[GGA-PBEsol] otherwise H-covered Si(001)-2×1, band of the Si-H stretch of SiH bonded to Ge and two Si (one mode per cell) at the reacting site after the step SiH4(g) → SiH3* + H* (at the two atoms of one dimer (bare Si and bare Ge)), 2.4 nm² cell (remark: not checked against measurements; the product may have lower forms): per-cell infrared absorption intensity for light polarized normal to the surface = 11 km/mol
[harmonic transition-state theory on rev-vdW-DF2] Ir(CH2CCH2)(CO)3* dissociation into Ir(CO)3* and CH2CCH2* on Ir(111) (remark: this method missed its lab check on barriers; a lower path, on which other bonds change too, may exist): log10 k_f(200 °C) in s⁻¹ = 3.7, log10 k_f(300 °C) in s⁻¹ = 5.4, log10 k_f(400 °C) in s⁻¹ = 6.6, base-10 logarithm of the per-site reverse rate constant in s⁻¹ at 300 °C and unit coverages = 3.3
[rev-vdW-DF2] HMe-amd adsorbed on Ni-terminated δ-Ni2Si(100) (axes b < a < c), HMe-amd: N,N'-dimethylacetamidine (remark: this method missed its lab check): binding energy to the surface (negative if bound) = -1.99 eV, formation energy taking CH4(g), NH3(g) and H2(g) as reference states = 2.56 eV
[r²SCAN] reduced-density amorphous InGaZnO4 (ρ = 5.53 g cm⁻³), O atom (bonded to 2 In and 2 Ga; 3.86 Å from the defect) at an O vacancy (charge 0; the missing O was bonded to 2 In, 1 Ga and 1 Zn; nearest metals Ga at 1.4 Å, Zn at 1.6 Å, In at 2.5 Å, In at 2.9 Å and Ga at 3.1 Å) (remark: not checked against measurements; a learned potential made the glass; with the core hole its sign may differ): O 1s XPS binding energy shift (initial-state approximation) referenced to the mean of all O sites in the defect-free film = 0.06 eV, O 1s binding energy shift in the initial-state approximation, relative to the same atom without the defect = -0.01 eV
[a collision-limit estimate on ωB97M(2)//PBE0-D3(BJ)] the gas-phase reaction Re(SiH3)(CO)5 → Re(CO)5 + SiH3 (remark: not checked against measurements): log₁₀ of the upper-bound high-pressure-limit rate coefficient in s⁻¹ at 200 °C = -14.6, log₁₀ of the upper-bound high-pressure-limit rate coefficient in s⁻¹ at 300 °C = -8.8, log₁₀ of the upper-bound high-pressure-limit rate coefficient in s⁻¹ at 400 °C = -4.7
[RPBE on r2SCAN geometries] niobium (Nb) (Im-3m, no. 229), vacancy-assisted Al migration, Nb-site substitutional–vacancy pair, vacancy also on the Nb site (remark: not checked against measurements): migration energy for three-dimensional diffusion = 0.74 eV, highest saddle-point energy for solute jumps, relative to the most stable solute–vacancy pair = 0.74 eV, binding energy of the solute–vacancy pair (positive values mean binding) = 0.27 eV
[HSE06 on r2SCAN geometries] amorphous multicomponent oxide with In, Ga and Zn cations in a mole ratio of 1:3:6, Ga atom (with a share of the trapped electrons; neighbours O at 1.86, 1.89 and 1.97 Å; nearest metal Ga at 2.58 Å; 1.31 Å from the defect) at an O vacancy (charge 0; the missing O was bonded to 2 Ga and 1 Zn; nearest metals Ga at 1.3 Å, Ga at 1.3 Å, Zn at 3.0 Å, Zn at 3.0 Å and Zn at 3.5 Å) (remark: such values missed their lab check; a learned potential made the glass; includes a lasting rearrangement of the glass): ⁷¹Ga quadrupolar coupling constant C_Q = 18.3 MHz, electric field gradient asymmetry parameter = 0.50
[LAK on r2SCAN geometries] amorphous multicomponent oxide with In, Ga and Zn cations in a mole ratio of 1:3:2, O atom (bonded to 1 In, 2 Ga and 1 Zn; 3.34 Å from the defect) at an O vacancy holding two H (charge +2; as one H on metal and a hydroxyl; the missing O was bonded to 1 Ga and 3 Zn; nearest metals Ga at 1.7 Å, Zn at 2.1 Å, Zn at 2.2 Å, Zn at 2.7 Å and Ga at 3.0 Å) (remark: such values missed their lab check; a learned potential made the glass; includes a lasting rearrangement of the glass): ¹⁷O C_Q = 3.47 MHz
[scalar-relativistic r2SCAN] isolated system of one neutral aluminum atom and one neutral gallium atom, positive sign corresponds to δ+ on Ga, lowest electronic state obtained: μ at 1.8 Å separation = -0.14 D, μ at 2 Å separation = -0.20 D, μ at 2.2 Å separation = -0.22 D
[rev-vdW-DF2] Hacac adsorbed on Al/Co-terminated CoAl(110), Hacac: acetylacetone (enol): ΔE_ZPE upon adsorption = -0.01 eV, adsorbate net charge from Bader charge analysis = -1.43 e, ΔΦ_ads at an area of 0.91 nm² per adsorbate = -1.02 eV, highest adsorbate normal-mode frequency (harmonic approximation) = 3180 cm^-1
[transition-state theory on PBEsol] single Ru adatom at an A step (square microfacet) of Ru(0001) whose edge carries Sn in every third site (remark: the same calculation in r2SCAN+rVV10 missed its lab check on barriers; the adatom is metastable, as it's lower once it enters or rearranges the surface; functionals disagree on its spin; the added element's arrangement is assumed): terrace diffusion hop rate per path at 25 °C = 0.074 s⁻¹, terrace diffusion hop rate per path at 100 °C = 41 s⁻¹, terrace diffusion hop rate per path at 250 °C = 55000 s⁻¹, terrace diffusion hop rate per path at 400 °C = 3e+06 s⁻¹
[r²SCAN] amorphous multicomponent oxide with In, Ga and Zn cations in a mole ratio of 1:1:2, O atom (bonded to 3 In and 1 Zn; 2.59 Å from the defect) at interstitial H (charge +1; as a hydroxyl; nearest metals Zn at 2.3 Å, In at 2.6 Å, In at 2.8 Å, Ga at 2.8 Å and Zn at 3.3 Å) (remark: not checked against measurements; a learned potential made the glass; without the cell's charged background, about 0.2 eV higher per unit of positive charge; with the core hole its sign may differ): O 1s XPS binding energy shift (initial-state approximation) referenced to the mean of all O sites in the defect-free film = 0.36 eV, O 1s binding energy shift in the initial-state approximation, relative to the same atom without the defect = 0.11 eV
[LAK on r2SCAN geometries] amorphous multicomponent oxide with In, Ga and Zn cations in a mole ratio of 5:1:6, O atom (bonded to 4 Zn; 2.38 Å from the defect) at interstitial H (charge +1; as a hydroxyl; nearest metals Zn at 2.6 Å, Zn at 2.6 Å, In at 2.6 Å, Zn at 2.8 Å and Zn at 2.8 Å) (remark: such values missed their lab check; a learned potential made the glass; includes a lasting rearrangement of the glass): ¹⁷O C_Q = 2.44 MHz
[rev-vdW-DF2 on r2SCAN+rVV10 geometries] organosilicate glass (SiCOH) with two methyl groups to three Si (modelled as Si27C18O45H54), reaction Si-O + CH3OH → Si-OCH3 + H-O of one molecule with one Si-O bond, at one 1.63 Å bond picked for a low transition state, with the attacked Si bonded to 4 O, and the leaving O to 2 Si at an angle of 134° to the bond (remark: not checked against measurements; the glass is a bond-switching model): pre-reaction complex (PRC) formation energy from the free gas molecule and the empty glass host = -0.48 eV
[r2SCAN+rVV10] a-Si2N2O surface with 1.7 NH2 nm⁻², 3.4 OH nm⁻² and 3.4 NH nm⁻², reaction N-H* + Si2H6 → N-SiH3* + SiH4, in-plane cell area 1.18 nm² (remark: its edge-sharing tetrahedra may be unusually reactive; one patch of a glass that a learned potential made; the slab has a lower form): r(Si–N) for the bond formed, product structure = 1.73 angstrom
[r2SCAN+rVV10] clean (111) surface of copper, reaction [C2H3O2]* + Hf(NMe2)4 → NMe2* + [C2H3O2]Hf(NMe2)3* (Hf(NMe2)4 = tetrakis(dimethylamido)hafnium) at a full inhibitor layer of acetic acid (bound by AcOH → C2H3O2* + ½ H2; 6.7 per nm²), less one molecule per cell,, in-plane cell area 1.48 nm²: reacting Hf-O distance at the transition state = 2.14 angstrom, reacting Hf-N distance at the transition state = 3.08 angstrom, reacting N-Cu distance at the transition state = 1.97 angstrom
[binary-encounter-Bethe (BEB) theory on Hartree-Fock orbitals with an ωB97M-V threshold] gaseous AlMe2Et, name: ethyldimethylaluminium (remark: not checked against measurements): total electron impact ionisation cross-section at 10 eV = 0.124 Å², total electron impact ionisation cross-section at 12 eV = 0.641 Å², total electron impact ionisation cross-section at 15 eV = 1.99 Å², total electron impact ionisation cross-section at 20 eV = 5.65 Å², total electron impact ionisation cross-section at 30 eV = 10.6 Å², total electron impact ionisation cross-section at 50 eV = 14.3 Å²
[LAK on r2SCAN geometries] amorphous multicomponent oxide with In, Ga and Zn cations in a mole ratio of 4:2:3, O atom (bonded to 2 Ga and 2 Zn; 2.84 Å from the defect) at an O vacancy (charge +2; the missing O was bonded to 2 In and 2 Zn; nearest metals Zn at 2.3 Å, In at 2.5 Å, Zn at 2.6 Å, In at 3.1 Å and In at 3.3 Å) (remark: such values missed their lab check; a learned potential made the glass): ¹⁷O C_Q = 3.07 MHz
[r2SCAN+rVV10//rev-vdW-DF2] titanium disilicide (TiSi2) (Fddd, no. 70), (1 1 3)-oriented surface, outer planes as cut: Ti/Ti/Si/Si at depths of 0.0/0.6/0.8/1.4 Å, axes: 4.8 × 8.3 × 8.5 Å (remark: not checked against measurements): specific surface energy (at mid-range chemical potentials) = 2.9 J m⁻²
[rev-vdW-DF2] PF3 adlayer on the Al-terminated NiAl (100) facet, slab cell with a surface area of 1.0 nm² (remark: not checked against measurements): mean adsorption energy per adsorbate at 1.0 per nm² (negative values mean binding) = -2.34 eV, mean adsorption energy per adsorbate at 2.0 per nm² (negative values mean binding) = -2.27 eV, mean adsorption energy per adsorbate at 3.0 per nm² (negative values mean binding) = -2.21 eV
[HSE06-D3(BJ)//r2SCAN+rVV10] hydroxylated monoclinic ZrO2(-111), with 4.5 bridging OH per nm², reaction O-H* + Hf(NMe2)4 → O-Hf(NMe2)3* + HNMe2 (Hf(NMe2)4 = tetrakis(dimethylamido)hafnium), 1.33 nm² cell (remark: r2SCAN+rVV10 missed its lab check on barriers): TS energy relative to separated reactants = -2.70 eV
[LDA on r2SCAN+rVV10 geometries] a shorted capacitor of tetragonal (P4mm) PbTiO3 (001) between SrO-ended SrRuO3(001) electrodes, 17 cation planes thick, ending in TiO2, cubic perovskite SrRuO3 strained to fit the film, abrupt single-domain model, with Zr in place of all the outermost cations at its top interface (remark: not checked against measurements; sensitive to spin; a band edge is near the Fermi level in r2SCAN+rVV10, so carriers may spill into the film; carriers spilled into the film in r2SCAN+rVV10, so barriers and fields reflect a pinned band edge, not the interface; such voltages were far off in lab checks, mostly with the wrong sign): built-in potential at zero displacement field (top minus bottom electron barrier) = -0.24 V
[optB86b-vdW] 4-layer stack of GaSe in AbbA BccB AbbA BccB stacking, stacking written from the bottom layer up, anion sites capitalized (remark: not checked against measurements): interlayer gap d between layers 1 and 2 from the bottom, measured between facing atomic planes = 3.212 angstrom, interlayer gap d between layers 2 and 3 from the bottom, measured between facing atomic planes = 3.209 angstrom, interlayer gap d between layers 3 and 4 from the bottom, measured between facing atomic planes = 3.213 angstrom
[B2GP-PLYP-D3(BJ)//ωB97X-D3(BJ)] gas-phase ion-pair formation e⁻ + Si(O)HMe → Si(O)H⁺ (rearranged) + CH3⁻ + e⁻ (remark: not checked against measurements): thermochemical reaction threshold ΔE(0 K) = 9.87 eV
[r²SCAN] amorphous In-Ga-Zn oxide (In:Ga:Zn = 3:1:1), O atom (bonded to 4 In; 3.43 Å from the defect) at interstitial H (charge -1; as H on metal; nearest metals In at 1.9 Å, In at 2.1 Å, In at 2.9 Å, In at 3.2 Å and In at 3.7 Å) (remark: not checked against measurements; a learned potential made the glass; usually not the lowest form at this charge; includes a lasting rearrangement of the glass; without the cell's charged background, about 0.2 eV higher per unit of positive charge; with the core hole its sign may differ): O 1s XPS binding energy shift (initial-state approximation) referenced to the mean of all O sites in the defect-free film = 0.33 eV, O 1s binding energy shift in the initial-state approximation, relative to the same atom without the defect = -0.17 eV
[transition-state theory on r2SCAN+rVV10] a-SiO2 (4.1 OH/nm²), reaction [C2F3O2]* + HfCl4 → Cl* + [C2F3O2]HfCl3 at a full inhibitor layer of CF3COOH (bound by CF3COOH + OH* → C2O2F3* + H2O; 3.4 per nm²), less one molecule per cell,, 1.45 nm² periodic slab, gas held at 10 Pa (remark: not checked against measurements; one patch of a glass that a learned potential made; the slab has a lower form; with estimated vibrations): base-10 logarithm of the per-site net rate in s⁻¹ at 150 °C, assuming no competing reactions = -5.8, base-10 logarithm of the per-site net rate in s⁻¹ at 250 °C, assuming no competing reactions = -4.8, base-10 logarithm of the per-site net rate in s⁻¹ at 350 °C, assuming no competing reactions = -4.2
[ωB97X-D3(BJ)] gaseous SiMe3(OCH2CF3), name: trimethyl(2,2,2-trifluoroethoxy)silane: r(Si-C) (center to ligand) = 1.862 angstrom, Si–O separation = 1.673 angstrom, minimum bond angle θ(C–Si–C) = 110 degrees, largest C–Si–C bond angle = 111 degrees, θ_min(C–Si–O) = 105 degrees, largest angle subtended at Si by C and O = 110 degrees
[scalar-relativistic r2SCAN] isolated system of one neutral silicon atom and one neutral lead atom, lowest-lying electronic state obtained: energy separation of the two lowest-lying electronic configurations found at an internuclear distance of 0.6 Å = 0.03 eV, energy separation of the two lowest-lying electronic configurations found at an internuclear distance of 0.7 Å = 0.88 eV, energy separation of the two lowest-lying electronic configurations found at an internuclear distance of 1.8 Å = 0.55 eV, energy separation of the two lowest-lying electronic configurations found at an internuclear distance of 2 Å = 0.21 eV, energy separation of the two lowest-lying electronic configurations found at an internuclear distance of 2.2 Å = 0.43 eV
[ωB97M-V//ωB97X-D3(BJ)] gas-phase dissociation Zr(NEtMe)3 → Zr(NEtMe)2 + NEtMe (remark: not checked against measurements; a ground state's spin is unsure; spin-contaminated): D_0 = 3.80 eV
[DD-PBE0 on HSE06 geometries] alpha-alumina, N–N complex (N_O–N_O), charge -1, spin 1/2, about C1 symmetry, nucleus: Al with 5 O at 1.87 to 1.98 Å and 1 N at 1.88 Å, 1.88 Å from the atom with the most spin (remark: the isotropic part lacks core polarization): isotropic ²⁷Al HFCC = -18.9 MHz, b(²⁷Al) = (A_∥ − A_iso)/2 = 1.55 MHz
[ωB97M-V/SMD//B3LYP-D4 with no outer waters] [TeCl2(OH)2(H2O)] in water, spin singlet, distorted square-pyramidal coordination: HOMO level = -9.950 eV, energy of the lowest unoccupied molecular orbital (which may be diffuse) = -0.007 eV, solvation energy ΔE_solv in implicit solvent = -96.9 kJ mol⁻¹, molecular electric dipole moment = 7.04 D
[r²SCAN] ZrNiSi (Pnma, no. 62), structure optimized with r2SCAN, axes chosen so that c > a > b: areal ballistic conductance for transport normal to the (111) plane = 0.0875 ×10¹⁵ S/m²